Simulation summary

| compound | case | method | remark | activation barrier (from the adsorbed state) [eV] | transition-state energy (relative to the separated reactants) [eV] | reverse barrier [eV] | overall barrier (largest rise from any state to a later one) [eV] |
|---|---|---|---|---|---|---|---|
| Si(111), with one Cl on each top Si atom | etch step Cl2(g) → Cl (held as an anion, near the surface but with no covalent bond to it) + Cl (on its neighbour Si and a further Si), with the surface's Si-Si parted (the first reaction of Cl2 near the Si-Si back bond of (*Si)3SiCl), 1.15 nm² cell | HSE06-D3(BJ)//r²SCAN+rVV10 with a CCSD(T) cluster correction | r2SCAN+rVV10 missed its lab check on barriers; another bond may react more easily | 2.03 | 1.89 | 0.19 | 2.03 |